[r²SCAN] NiAs-type AlP [P63/mmc, No. 194], at 8 GPa: lowest zone-center optical phonon frequency (negative if imaginary) = 219.8 cm⁻¹
[MACE-MPA-0 (machine-learned potential)] K2Sn2PSb [P3m1, No. 156]: lowest zone-center optical phonon frequency (negative if imaginary) = 31.70 cm⁻¹
[GGA-PBEsol] TiRu5Al4 [P4/mmm, No. 123]: lowest zone-center optical phonon frequency (negative if imaginary) = 79.50 cm⁻¹, phonon-limited basal-plane resistivity at 300 K = 9.542 micro-ohm cm, phonon-limited electrical resistivity ρ_c at 300 K = 24.39 micro-ohm cm, electron-phonon interaction constant lambda = 0.351, mean free path of electrons at 300 K = 7.776 nm
[PET-MAD-S 1.6+D3(BJ) (machine-learned potential)] wurtzite InAs [P63mc, No. 186], +1.6% uniaxial strain along [0001]: lowest zone-center optical phonon frequency (negative if imaginary) = 49.01 cm⁻¹
[HSE] Rb2ThPbSeS3 [Pm, No. 6]: lowest zone-center optical phonon frequency (negative if imaginary) = 37.32 cm⁻¹
[CHGNet 0.3.0+D3(BJ) (machine-learned potential)] Cd3Zn2Se3STe [Cm], +1% uniaxial strain along [010]: lowest zone-center optical phonon frequency (negative if imaginary) = 24.65 cm⁻¹
[SevenNet-0 (machine-learned potential)] Al8P4As3Sb [P3m1], -1.5% uniaxial strain along [11-20]: lowest zone-center optical phonon frequency (negative if imaginary) = 32.15 cm⁻¹
[DFT-LDA] BSi2As [I-42d, No. 122], at 3 GPa: lowest zone-center optical phonon frequency (negative if imaginary) = 144.2 cm⁻¹
[SevenNet-0 (machine-learned potential)] Ga4BSb5 [R3m, No. 160], on the lattice of Al4BSb5: lowest zone-center optical phonon frequency (negative if imaginary) = 27.61 cm⁻¹
[MACE-MPA-0 (machine-learned potential)] In4GaP3Sb2 [R3m, No. 160]: lowest zone-center optical phonon frequency (negative if imaginary) = 28.71 cm⁻¹
[r2SCAN+rVV10] Pb2ZnO2Br2 [C2/m, No. 12]: lowest zone-center optical phonon frequency (negative if imaginary) = 61.88 cm⁻¹
[HSE] SnPb2CGe2 [I-4m2], +1.8% shear strain between [001] and [110]: lowest zone-center optical phonon frequency (negative if imaginary) = 40.91 cm⁻¹